Simulation summary

With r²SCAN, we obtain for Al2 C1 La6 O1 (Fm-3m) a DOS at the Fermi level of 0.48 per eV per atom.